r²SCAN+rVV10 gives α-PbO2-type TiO2 with 1 Pb for Ti and 2 Ta for Ti in 8 formula units (lowest arrangement found, stress-free, space group P1) (remark: not checked against measurements; the α-PbO2-type cell is partly reconstructed; the α-PbO2-type cell's phonons weren't tested) an average distance from Ta to its bonded neighbors of 2.007 Å, an effective coordination number (ECoN) of Ta of 6, an average distance from Ti to its bonded neighbors of 1.932 Å, an effective coordination number (ECoN) of Ti of 5.2, an average distance from Pb to its bonded neighbors of 2.446 Å and an effective coordination number (ECoN) of Pb of 6.7.
r²SCAN+rVV10 gives anatase TiO$_{2}$ co-doped with 1 Zn and 2 Ta on Ti sites per 8 formula units (lowest in energy of the arrangements tried, relaxed to σ$_{ij}$ = 0, Cm space group) (remark: not checked against measurements) an average distance from Ta to its bonded neighbors of 1.972 Å, an effective coordination number (ECoN) of Ta of 5.8, an average distance from Ti to its bonded neighbors of 1.947 Å, an effective coordination number (ECoN) of Ti of 5.9, an average distance from Zn to its bonded neighbors of 2.045 Å and an effective coordination number (ECoN) of Zn of 5.5.
r²SCAN+rVV10 predicts that perovskite SrTiO3 with 1 Sc for Ti and 1 Ta for Ti in 4 formula units (lowest arrangement found, stress-free, space group P1) (remark: not checked against measurements; its symmetry isn't settled) has an average distance from Ta to its bonded neighbors of 1.977 Å, a shortest Ta bond length of 1.959 Å, an effective coordination number (ECoN) of Ta of 6, a maximum Ta displacement from the ideal position of 0.02 Å and a maximum O displacement from the ideal position of 0.44 Å.
r²SCAN+rVV10 gives TiO$_{2}$ (α-PbO$_{2}$ prototype, 12 f.u.) with 2 Mg-for-Ti and 4 Ta-for-Ti substitutions (stress-free P1 structure, lowest-energy arrangement identified) (remark: not checked against measurements; the α-PbO2-type cell's phonons weren't tested) an average distance from Ta to its bonded neighbors of 1.967 Å, an effective coordination number (ECoN) of Ta of 5.6, an average distance from Ti to its bonded neighbors of 1.940 Å, an effective coordination number (ECoN) of Ti of 5.4, an average distance from Mg to its bonded neighbors of 2.061 Å and an effective coordination number (ECoN) of Mg of 5.9.